First-principles data

compound; system; method; lowest optical phonon at the zone centre (negative if imaginary) [cm⁻¹]
ZnTe; +1.5% uniaxial strain parallel to [110]; GGA-PBE; 164.1